bilayer ScPSe4 / r2SCAN+rVV10 (remark: this method failed a lab check: work of separation) / ideal work of separation 0.249 J m⁻²
PtSi (011)/BaO<sub>2</sub> (110) / r2SCAN+rVV10 (remark: this method failed a lab check: work of separation) / work of separation W<sub>sep</sub> 3.06 J m⁻²
amorphous Mg0.9Hf0.1O1.1 on Ge / r²SCAN (remark: a learned potential made the glass; this method failed its lab check) / density ρ of the insulating film 3.921 g/cc / high-frequency dielectric constant of the insulator 3.063
interface between CoSi<sub>2</sub> and F-terminated diamond (110) / r2SCAN with HSE06 band edges (remark: this method failed its lab check) / n-type Schottky barrier height 0.41 eV / p-type Schottky barrier height 4.89 eV
interface between V and InAs (100) / r2SCAN with HSE06 band edges (remark: this method failed a lab check: a barrier's change between two contacts on one III–V crystal; this method failed a lab check: a barrier's change between two nitrides or other such compounds on Si or Ge) / n-type Schottky barrier height -0.38 eV / p-type Schottky barrier height 0.63 eV
interface between Ni<sub>3</sub>Si and Si (100), with interfacial Bi / r2SCAN with HSE06 band edges (remark: this method failed its lab check) / n-type Schottky barrier height 0.54 eV / p-type Schottky barrier height 0.58 eV
YGe (010)/LaYO<sub>3</sub> (100) / r2SCAN+rVV10 / smallest cross-interface atomic separation 2.18 Å / interfacial dipole 0.20 eV
Hf<sub>3</sub>Te<sub>2</sub> (001)/V<sub>2</sub>O<sub>5</sub> (001) / r2SCAN+rVV10 / smallest cross-interface atomic separation 2.18 Å / interfacial dipole -3.18 eV
Fd-3m ScNi2(110) on Fd-3m Si(110) / r2SCAN+rVV10 / smallest cross-interface atomic separation 2.20 Å / interfacial dipole -0.73 eV
interface between ScNiSi and AlGaN<sub>2</sub> (0001) / r²SCAN / interfacial energy per unit area (γ<sub>int</sub>) 0.43 J m⁻²
Rh (001)/TaN-terminated Ta<sub>2</sub>N (11−21) interface / r2SCAN+rVV10 (remark: this method failed its lab check) / work of separation W<sub>sep</sub> 5.63 J m⁻² / W<sub>ad</sub> (capped at 2γ_metal) 5.63 J m⁻² / Young–Dupré contact angle 34 degrees
LaScO<sub>3</sub>/Ba<sub>0.5</sub>Pb<sub>0.5</sub>Sn<sub>0.5</sub>Ti<sub>0.5</sub>O<sub>3</sub>, coherently strained to (001)-oriented NdScO<sub>3</sub> / a dielectric-dependent hybrid + spin-orbit coupling / valence band offset ΔE<sub>v</sub> (positive if lower in the second layer) -0.290 eV / theoretical band gap of the first layer 6.184 eV / theoretical band gap of the second layer 4.082 eV